At the PET-MAD, anharmonic (SCPH), on a structure that the potential relaxed and DFT didn't level, AgCuHg2AsI3 (space group Pmc2_1) (temperature: 600) shows a lowest static frequency in the superlattice at 600 K by SCPH in a learned potential of 6 cm⁻¹, a static frequency of the softest mode that doubles the cell at 600 K by SCPH in a learned potential of 6 cm⁻¹, a static frequency of the lowest optical mode at Γ at 600 K by SCPH in a learned potential of 15 cm⁻¹, a static frequency of the lowest optical mode at Γ, if it's polar, at 600 K by SCPH in a learned potential of 15 cm⁻¹, an anharmonicity σ, with zero-point motion, at 600 K by SCPH in a learned potential of 0.52 and a volume at 600 K by SCPH in a learned potential of 33.92 Å³ per atom.

At the PET-MAD, anharmonic (SCPH), on a structure that the potential relaxed and DFT didn't level, KNbWO6 (space group F-43m) (temperature: 600) shows a lowest static frequency in the superlattice at 600 K by SCPH in a learned potential of 23 cm⁻¹, a static frequency of the softest mode that doubles the cell at 600 K by SCPH in a learned potential of 23 cm⁻¹, a static frequency of the lowest optical mode at Γ at 600 K by SCPH in a learned potential of 72 cm⁻¹, a static frequency of the lowest optical mode at Γ, if it's polar, at 600 K by SCPH in a learned potential of 72 cm⁻¹, an anharmonicity σ, with zero-point motion, at 600 K by SCPH in a learned potential of 0.61 and a volume at 600 K by SCPH in a learned potential of 13.41 Å³ per atom.